First-principles data

HISS predicts that a (10$\bar{1}$0)-oriented ordered InP$_{0.5}$Sb$_{0.5}$ surface in P$\bar{3}$m1 (6.9 Å thick) (remark: doubtful: it includes the strain energy of another functional's geometry) has a surface energy per unit area of 0.3 J/m².
PET-MAD-S 1.6 (machine-learned potential) gives a (11$\bar{2}$0)-oriented SrMgAgZn surface in R3m (4.7 Å thick) a surface energy per unit area of 0.7 J/m².
rVV10 gives a (100)-oriented CaRhSiN surface in P4/nmm (3.9 Å thick) (remark: doubtful: it includes the strain energy of another functional's geometry) a surface energy per unit area of 1.4 J/m².
GGA-PBEsol gives a (101)-oriented WRh surface in P4/mmm (6.7 Å thick) a surface energy per unit area of 2.9 J/m².
HSE predicts that the (010) surface of CaPtAl in Pbcm (3.8 Å film) (remark: doubtful: it includes the strain energy of another functional's geometry) has a surface energy per unit area of 1.3 J/m².
HSE gives a (010)-oriented Mg$_2$YAu surface in Cmcm (15.2 Å thick) (remark: doubtful: it includes the strain energy of another functional's geometry) a surface energy per unit area of 1.0 J/m².
MACE-MPA-0 (machine-learned potential) gives a (100)-oriented TiMn$_2$Ga$_5$ surface in I4/mmm (7.6 Å thick) a surface energy per unit area of 1.3 J/m².
sX-LDA gives a (11$\bar{2}$0)-oriented CsBiSTe surface in R3m (6.5 Å thick) (remark: doubtful: it includes the strain energy of another functional's geometry) a surface energy per unit area of 0.4 J/m².